Computed values

crystal	space group	theory	remark	net magnetic moment μ [μB/atom]
cubic Laves phase TaBe2	-	DFT (PBEsol)	-	0.00
BaRhSn3	I4mm	r2SCAN meta-GGA	-	0.00
VIrSn4	I4/mcm	DFT (PBEsol)	-	0.48
bismuth telluride iodide (BiTeI)	C2/m	r2SCAN+D4	-	0.00
InGa2Se2S	P1	r2SCAN+rVV10	-	0.00
Bi2CdTe4	R-3m	optB86b-vdW	-	0.00
bismuth sulfide chloride (BiSCl)	Pnma	r2SCAN meta-GGA	-	0.00
CeThO4	R-3m	r2SCAN meta-GGA	-	0.00
MgGa	Pm-3m	r2SCAN meta-GGA	-	0.00
La2FePdO6	C2/m	r2SCAN meta-GGA	the magnetic order is undecided	0.40
Zr2Fe12P7	P-6	r2SCAN meta-GGA	the magnetic order is undecided	0.00
Bi2HgSe2Cl4	Pnnm	DFT (PBEsol)	-	0.00
2H-barium nickelate	P63/mmc	r2SCAN+rVV10	-	0.00
Li2BeAs	P4/nmm	r2SCAN meta-GGA	-	0.00
Tb2Mg3Si3O12	Iba2	r2SCAN meta-GGA	4f moments left out	0.00
CaHo3Ni4B16	P4/nmm	r2SCAN meta-GGA	4f moments left out	0.00
CuGeI3	P6322	r2SCAN+rVV10	-	0.00
CsBr2Cl	Pmc21	r2SCAN+rVV10	-	0.00
AgGaSiS4	I-4	r2SCAN meta-GGA	-	0.00
actinium trihydride (AcH3)	P63/m	r2SCAN+rVV10	-	0.00
Li2ZnSe2	R3m	r2SCAN meta-GGA	-	0.00
In2(C2O4)(SeO3)2·4H2O	P-1	r2SCAN+rVV10	-	0.00
Fe2RuAl	F-43m	r2SCAN meta-GGA	-	1.49
NBT (NaBiTi2O6)	R3	r2SCAN+rVV10	-	0.00
MnIrAl2	P4/mmm	r2SCAN meta-GGA	-	0.67
CuSbCl4	I41/a	r2SCAN+D4	-	0.00
AgHg2AlSe4	I-42m	r2SCAN+D4	-	0.00
RbKSe3	Cmc21	r2SCAN meta-GGA	-	0.00
CaAlTeBr3	P3m1	r2SCAN+D3	-	0.00
strontium squarate (SrC4O4)	I4/mcm	r2SCAN meta-GGA	-	0.00
ThPtBe	P-6m2	r2SCAN meta-GGA	-	0.00
BaHfN2	P63/mmc	r2SCAN meta-GGA	-	0.00